{"compound": "Ca24RhRu5O36 (calcium rhodium ruthenium oxide)", "space_group": "P-3, no. 147", "method": "r2SCAN", "remark": "the magnetic order is undecided", "maximum magnetic moment on an individual atom [Bohr magnetons]": 1.24, "Js [T]": 0.03, "energy of the lowest non-ferromagnetic order relative to the ferromagnetic state [meV per magnetic atom]": -6}
{"compound": "Ca7FeTa32O88 (calcium iron tantalum oxide)", "space_group": "C2, no. 5", "method": "r2SCAN", "remark": "the magnetic order is undecided", "maximum magnetic moment on an individual atom [Bohr magnetons]": 3.34, "Js [T]": 0.03}
{"compound": "AgSnF6 (silver tin fluoride)", "space_group": "P-1, no. 2", "method": "r2SCAN", "maximum magnetic moment on an individual atom [Bohr magnetons]": 0.62, "Js [T]": 0.00, "energy of the lowest non-ferromagnetic order relative to the ferromagnetic state [meV per magnetic atom]": -2}
{"compound": "intermetallic UFe2Al10", "space_group": "Cmcm, no. 63", "method": "r2SCAN", "remark": "the magnetic order is undecided", "maximum magnetic moment on an individual atom [Bohr magnetons]": 2.36, "Js [T]": 0.00, "absolute spin polarisation at the Fermi level [%]": 0.00}